Simulation summary

crystal	space group	system	theory	remark	result
CF3COOH on clean Ta-terminated θ-TaN(0001)	-	coverage 1.12 per nm², intact	rev-vdW-DF2	the same calculation in r2SCAN+rVV10 missed its lab check; the surface is metastable, as it has a lower form; at best metastable, as a reacted form is lower in r2SCAN+rVV10	binding energy to the surface (negative if bound) -2.69 eV
Cl impurity at the bcc-Mo Σ13(431)[-111] STGB	-	one solute atom per 1.01 nm²	RPBE	only its sign in r2SCAN was checked against measurements	Rice-Wang strengthening energy per solute atom (positive = strengthening, negative = embrittling), solute left at its as-cleaved site -4.46 eV
low quartz (silica)	-	C-C pair (CO–CO), charge -1, spin 1/2, about C1 symmetry, nucleus: Si with 3 O at 1.62 to 1.64 Å and 1 C at 1.80 Å, 1.8 Å from the atom with the most spin	DD-PBE0 on HSE06 geometries	-	Voronoi spin population of the atom 0.025 electrons
monoclinic HfO2	P21/c	F on O's site, threefold O site, charge -1, no free-carrier scattering, 1e20 defects/cm³, averaged over directions	HSE06 (partly with r2SCAN force constants) + T-matrix and Boltzmann transport	the same calculation in r2SCAN missed its lab check on dopants that give free carriers; the defect's scattering is probably a little low; the change in the bonds probably reaches beyond the atoms calculated; the host's anharmonic force constants fit less well than usual	relative lowering of the 300 K lattice thermal conductivity 12 %; increase in thermal resistivity at 300 K 10 m K/kW
the gas-phase dissociative electron attachment e⁻ + AlMe2(Me-amd) → AlMe(Me-amd)⁻ + CH3	-	Me-amd: N,N'-dimethylacetamidinato	PBE0-D3(BJ)//ωB97X-D3(BJ)	not checked against measurements	0 K thermochemical limit for the reaction 3.22 eV
production of NH2⁻ plus MgF by dissociative attachment of a free electron to vapor-phase MgF(NH2)	-	-	ωB97M-V//ωB97X-D3(BJ)	not checked against measurements	0 K thermochemical limit for the reaction 2.92 eV
monoclinic IGZO	P2/m, no. 10	O-Al pair (O_i–Al_Ga), Ga and Zn ordered in rows, charge +2, atom: Zn with 5 O at 1.94 to 2.29 Å, 2.8 Å from the defect	DFT-r2SCAN	-	QTAIM atomic charge of Zn in the ground state 1.33 e; defect-induced change in the Bader charge on zinc 0.00 e
gaseous MoBr(CO)2⁺	-	triplet, cation of: bromodicarbonylmolybdenum	ωB97X-D3(BJ)	a ground state's spin is unsure	zero-point energy 0.468 eV; lowest harmonic vibrational wavenumber 70 1/cm; highest normal-mode frequency (harmonic) 2238 1/cm
gas-phase dissociative ionization e⁻ + TiCl4(PMe3) → TiCl4 + PMe3⁺ + 2 e⁻	-	-	PBE0-D3(BJ)//ωB97X-D3(BJ)	not checked against measurements	0 K thermochemical limit for the reaction 8.53 eV
O in place of one Nb atom 4.1 Å below the Si-terminated NbSi2(10-12) surface	-	O relaxes off the site	RPBE on rescaled rev-vdW-DF2 geometries	the same calculation in rev-vdW-DF2 missed its lab check on pure metals	ΔE for host + H2O(g) → host with O replacing one Nb + H2(g) + Nb(s) 4.50 eV
β-silicon nitride	-	Ir interstitial (Ir_i), in its lowest form at each charge	DFT-r2SCAN	not checked against measurements	Ω_rel for q = -1 with E_F at the valence-band maximum 5.2 Å³; relaxation volume in charge state -1 with the Fermi level at the conduction band minimum 2.9 Å³; dE_f/dε_∥ ((001) biaxial strain, tension positive, charge state -1, E_F = E_VBM) -63 meV/%; strain sensitivity of the defect formation energy under [100] uniaxial tensile stress, signed minimum over orientations (q = -1, Fermi level at VBM) -171 meV/%; formation energy change per unit tensile strain under [100] uniaxial stress, highest value over orientations, q = -1, E_F at the valence band maximum 113 meV/%
w-GaN:Sc with Sc at 33.3% of cation sites	-	(0001) film at -2% biaxial strain, one quasi-random Ga32Sc16N48 cell, single domain	DFT (LDA)	the same calculation in r2SCAN+rVV10 missed its lab check	piezoelectric charge constant d33,f of a clamped film, perpendicular to the film plane 3.98 pm/V
rutile-based superlattice of TiO2 and SnO2 layered parallel to the (100) plane	-	1 and 1 cation planes in turn, stress-free, space group Cmm2, the ideal rutile cell's axes	DFT-PBEsol	the same calculation in PBEsol on the r2SCAN+rVV10 structure missed its lab check	electronic dielectric constant along a 5.31; optical dielectric constant along the b axis 5.31; electronic (ion-clamped) permittivity along c 6.13
clean TiN(100)	-	reaction [C5H4N]* + Mo(PhEt)2 → [C5H4N]Mo(PhEt)* + PhEt (Mo(PhEt)2 = bis(ethylbenzene)molybdenum) at a full inhibitor layer of pyridine (bound by pyridine → C5H4N* + ½ H2; 4.5 per nm²), less one molecule per cell,, 1.78 nm² cell, gas at 10 Pa	transition-state theory on optB88-vdW//r2SCAN+rVV10	not checked against measurements; a spectator ligand has slipped on or left its metal; a structure isn't fully relaxed; from a constrained structure, not a true saddle; with estimated vibrations	common logarithm of the net per-site reaction rate in s⁻¹ at 150 °C, competition from other reactions ignored -21.2; common logarithm of the net per-site reaction rate in s⁻¹ at 250 °C, competition from other reactions ignored -17.5; common logarithm of the net per-site reaction rate in s⁻¹ at 350 °C, competition from other reactions ignored -15.0
RuO(OH)(ads) → RuO(ads) + OH(ads) on Ru(10-11)	-	-	optB88-vdW//rev-vdW-DF2	the same calculation in rev-vdW-DF2 missed its lab check	transition-state energy relative to the adsorbed reactant 0.66 eV
alloy Au0.917Pd0.083 with atoms randomly distributed on an fcc lattice	-	-	DFT-r2SCAN	-	mean QTAIM (Bader) charge of Au -0.01 e; mean QTAIM (Bader) charge of Pd 0.08 e
solid C10H36N10Si2 (SMILES CN(C)N[SiH](NN(C)C)N(N(C)C)[SiH](NN(C)C)NN(C)C)	-	molecular crystal, space group P-1, 4 formula units per primitive cell	PBE0-D4//rev-vdW-DF2	the same calculation in rev-vdW-DF2 missed its lab check on differences between like compounds	electronic energy change on sublimation (no vibrational terms) 112.3 kJ/mol; ΔH_sub(298 K) estimated as ΔE_static − 2RT 107.3 kJ/mol; ΔE_disp (D4 part of the static sublimation energy) 117.7 kJ/mol
amorphous Al2O3 surface bearing 7.2 OH groups per nm²	-	reaction O-H* + Ru(EtCp)(dmpd) → O-Ru(EtCp)* + Hdmpd (Ru(EtCp)(dmpd) = (2,4-dimethylpentadienyl)(ethylcyclopentadienyl)ruthenium), 1.11 nm² cell	rev-vdW-DF2//r2SCAN+rVV10	r2SCAN+rVV10 missed its lab check on barriers; crowded by its periodic images; one patch of a glass that a learned potential made; the slab has a lower form	E_TS − E_IS, with the adsorbed state as initial state (IS) 1.26 eV; transition-state energy referenced to the reactants at infinite separation 0.17 eV
HfO2 film on the Si(001) substrate	-	O vacancy (charge +2; 4.2 Å into the amorphous HfO2 from the interface; nearest its centre are O at 0.1 Å, Hf at 2.0 Å and Hf at 2.1 Å) in a stack	PBEsol on HSE06 geometries	atoms' shifts narrowly missed their lab check; one small model of the interface; includes a wider rearrangement of the stack; atoms move off their sites; the defect has rebonded away from its first site; not converged with the cell's size	defect-induced ΔE_B(O 1s) (initial state, averaged over 2 atoms 2.8 Å from the defect center) 0.41 eV; initial-state O 1s BE with the defect minus that without it, for one atom 2.9 Å from the defect center 0.41 eV; initial-state O 1s BE with the defect minus that without it, for one atom 3.0 Å from the defect center 0.38 eV; initial-state O 1s BE with the defect minus that without it, for one atom 3.1 Å from the defect center 0.43 eV; initial-state O 1s BE with the defect minus that without it, for one atom 3.2 Å from the defect center 0.34 eV; initial-state O 1s BE with the defect minus that without it, for one atom 3.3 Å from the defect center 1.09 eV
a-Si:H with C_H = 10 at.% (simulation cell: H12Si108)	-	reaction Si-H + H2O → Si-OH + H2 of one molecule with one Si-H bond, at one 1.5 Å bond picked for a low product, with the attacked Si bonded to 1 H and 3 Si, and the leaving H to 1 Si	PBE0-D3(BJ) on r2SCAN+rVV10 geometries	barely checked against measurements; a learned potential made the glass; probably about 0.2 eV too low, to judge by coupled cluster on molecules	activation energy E_a from the lowest-energy pre-reaction state at the bond 1.46 eV
NaCl-type MgO	-	(001) film clamped to the lattice of NbN, space group I4/mmm	r2SCAN+rVV10	not checked against measurements	mean magnesium–ligand distance 2.130 Å; d_min of Mg bonds 2.038 Å; Mg effective coordination number 5.7; Δr_max(Mg) from the ideal site 0.00 Å; Δr_max(O) from the ideal site 0.00 Å
hexagonal pentatitanium trisilicide	P63/mcm, no. 193	Ru on the Si site (RuSi), rich limits set by the pure elements or spontaneous vacancies, ignoring other compounds	RPBE on r2SCAN geometries	not checked against measurements	defect formation energy of dissolved Ru, Ti-rich chemical potentials, bulk Ru reference -0.32 eV; defect formation energy of dissolved Ru, Si-rich chemical potentials, bulk Ru reference 1.68 eV
the gas-phase abstraction SnCl2 + SiH3 → SnCl + SiH3Cl	-	-	r2SCAN-D4//ωB97X-D3(BJ)	the same calculation in ωB97M-V missed its lab check on activation energies	enthalpy barrier at 298 K with respect to the free reactants on the doublet potential energy surface -41.2 kJ/mol
AlH(CH3)2 on the mixed aluminum/scandium-terminated Al3Sc (111) surface	-	-	detailed balance with unit sticking on rev-vdW-DF2	this method missed its lab check on binding energies; some starts fell apart, so it may be short-lived	log10(k_des/s⁻¹) at 200 °C 0.7; log10(k_des/s⁻¹) at 300 °C 3.6; log10(k_des/s⁻¹) at 400 °C 5.6
Tl substituting for Au at the Σ7 (321)[-111] symmetric tilt grain boundary in fcc Au	-	one Tl atom per 0.32 nm² of boundary, pulled along its normal at 0 K with the lateral lattice held, 44-site bicrystal 5.1 Å across at its narrowest with boundaries 12 Å apart	RPBE	not checked against measurements	last normal stress before it first gives way 0.9 GPa
Ba-substituted m-phase Hf0.25Zr0.75O2 (P21/c) with a Ba cation fraction of 6.25% and a compensating O-vacancy fraction of 3.12%	-	stress-free, one quasi-random Zr23Hf7Ba2O62 cell	DFT-PBEsol	-	mean static relative permittivity at constant strain 20.7; minimum principal static dielectric constant (clamped, constant strain) 17.1; ε_2^S (static, ε_1^S ≤ ε_2^S ≤ ε_3^S, principal values) 22.4; maximum principal value of the clamped static dielectric tensor (constant strain) 22.7
trigonal NiCuSb2	P-3m1, no. 164	-	LAK	not checked against measurements	product of bulk resistivity and electron mean free path for current along a, with constant mean free path 10.7 ×10⁻¹⁶ Ω m²; ρλ along the c axis at constant λ 16.5 ×10⁻¹⁶ Ω m²; direction-averaged ρ₀λ product (constant mean free path approximation) 12.1 ×10⁻¹⁶ Ω m²
a Zn vacancy with added H near the interface of amorphous Al2O3 on amorphous InGaZn4O7	-	2.4 Å into the amorphous InGaZn4O7 from interface 1	DFT-HSE06	one site in one model; includes a wider rearrangement of the stack; not checked against measurements	E_b(H) at constant q = 0 (vs. free H atom, E_b > 0 means bound) 5.37 eV; E_b(H) at E_F = E_V of a-InGaZn4O7 (vs. free H atom, E_b > 0 means bound) 6.58 eV; binding energy of H relative to a free H atom (positive if bound), Fermi level at midgap of amorphous InGaZn4O7 4.53 eV; E_b(H) at E_F = E_C of a-InGaZn4O7 (vs. free H atom, E_b > 0 means bound) 3.30 eV
gas-phase proton-transfer reaction NbCl5 + HI → NbCl4I + HCl	-	-	r2SCAN-D4//ωB97X-D3(BJ)	the same calculation in ωB97M-V missed its lab check on transition metals' reaction enthalpies	enthalpy change of the reaction at 298 K 9.7 kJ/mol
CH4 adsorbed on Si-terminated TiSi(210) (axes b < c < a)	-	-	rev-vdW-DF2	-	r_max(C–H), adsorbate-internal bonds 1.11 Å
gas-phase dissociation HNMe2 → CH2NHMe + H	-	parent molecule: dimethylamine	CCSD(T)//ωB97X-D3(BJ)	not checked against measurements	bond dissociation energy at 0 K 3.92 eV
amorphous Al2O3 on amorphous In3GaZn2O8	-	In atom (bonded to 5 O at 2.00 to 2.34 Å; 2.7 Å into the amorphous In3GaZn2O8 from the interface) in a stack	r2SCAN ΔSCF on HSE06 geometries	atoms' shifts narrowly missed their lab check; one small model of the interface	In 3d binding energy shift relative to the average inside the amorphous In3GaZn2O8 -0.04 eV